[HSE06 on r2SCAN+rVV10 geometries] t-ZrO2 (101) slab in vacuum (P42/nmc, 2 cation layers), Miller indices referred to a 3.6 × 3.6 × 5.2 Å cell, 4 H2O adsorbed per 45 Å² surface cell on each side (remark: not checked against measurements; sensitive to the arrangement of H; the k-mesh can miss a band edge): bulk-referenced electron affinity (average of the two surfaces) = 1.04 eV
[RPBE] regular Si-N bond near the interface of nitrided SiO2 on Si(001), 1.5 Å into the amorphous SiO2 from interface 1, total charge 0, reaction: Si-N + H2O → Si-OH + H-N (remark: one path at one site in one model; not checked against measurements): forward activation energy = 1.16 eV, backward barrier = 0.87 eV, ΔE = E_final − E_initial = 0.29 eV
[r2SCAN+rVV10//rev-vdW-DF2] Co3Si [P63/mmc]: formation energy per atom = -0.2 eV atom⁻¹
[RPBE on r2SCAN geometries] Ru [P63/mmc], Os on Ru's site at the coherent twin boundary on (10-12) (remark: not checked against measurements): segregation energy at the smaller site in the fault plane (negative = bound) = 0.004 eV
[DFT-r2SCAN] V_O near the interface of an amorphous Al2O3 layer on bixbyite In2O3(001), 4.8 Å into the bixbyite In2O3 from interface 2, total charge 0, reaction: the O vacancy + H2 → 2 H on its cations (remark: one path at one site in one model; not checked against measurements): initial-state energy relative to the isolated neutral site and gas-phase H2 = 1.29 eV, transition-state energy relative to the isolated neutral site and gas-phase H2 = 1.92 eV, energy change from the isolated neutral site and gaseous H2 to the final state = 0.51 eV
[DD-PBE0 on HSE06 geometries] rutile (titanium(IV) oxide), iron dopant on a titanium site, charge +2, spin 2, about Cs symmetry, nucleus: Fe with 6 O at 1.76 to 1.91 Å, part of the defect and with the most spin: spin-up minus spin-down electron count in the atom's Voronoi cell = 2.349 electrons
[ωB97X-D3(BJ)] gaseous GeMe2⁺, doublet, cation of: dimethylgermanium: stockholder (Hirshfeld) charge on Ge = 0.73 e, q_Hirshfeld per Me ligand = 0.13 e, net Hirshfeld spin population at the Ge site = 0.68, Hirshfeld ρ_s per Me ligand = 0.16
[HSE06-D3(BJ)//r2SCAN+rVV10] OH-terminated amorphous SiO2 (4.1 OH nm⁻²), reaction Mo(CO)6 → Mo(CO)5* + CO at a full inhibitor layer of butanoic acid (bound by nPrCOOH + OH* → C4H7O2* + H2O; 3.4 per nm²), 1.45 nm² periodic slab model (remark: not checked against measurements; one patch of a glass that a learned potential made; the slab has a lower form): E_TS − E(separated reactants) = 0.99 eV, barrier height measured from the adsorbed state = 1.57 eV, E_TS(inhibited) − E_TS(uninhibited), each at its best site = 0.74 eV, ΔE_rxn (separated reactants → adsorbed products) = 0.57 eV, reaction energy from the separated reactants to the separated products = 0.88 eV
[ωB97X-D3(BJ)] an intermediate of the gas-phase ligand exchange HfF4 + Al(CH3)3 → Hf(CH3)F3 + Al(CH3)2F, singlet, with both the old and the new bonds: Hf–F separation for the bond that undergoes scission in the reaction = 2.12 Å, Hf–F Mayer BO (bond cleaved in the reaction) = 0.45, Al–C separation for the bond that undergoes scission in the reaction = 2.14 Å, Al–C Mayer BO (bond cleaved in the reaction) = 0.53, Hf-C internuclear distance for the bond formed in going from reactants to products = 2.37 Å, MBO of the Hf–C bond that forms in the reaction = 0.62
[r2SCAN+rVV10] (0001) surface of fluorinated α-Al2O3, 15.3 F atoms/nm², ligand transfer F* + CCl4 → Cl* + CFCl3, which hands Cl to a top Al atom (originally bonded to 3 O and 3 F), in-plane supercell area: 1.37 nm2 (remark: this method missed its lab check on barriers; a lower path may exist; a surface atom is also pulled from its site; its electronic state is in doubt): activation energy of the reverse reaction, measured from an intermediate = 0.37 eV
[RPBE-D3//r2SCAN+rVV10] TiBr4 adsorbed on Si(100)-(2×1), with one H on each dimer atom, coverage 0.85 per nm², intact (remark: not checked against measurements): E_ads (negative for stable adsorption) = -0.46 eV
[HSE06 on r2SCAN+rVV10 geometries] an antiparallel bilayer of boron phosphide on MoS2 in AbA Cb stacking, sites lettered from the bottom, anions in capitals, strained to a common lattice (remark: not checked against measurements): calculated energy gap = 1.3 eV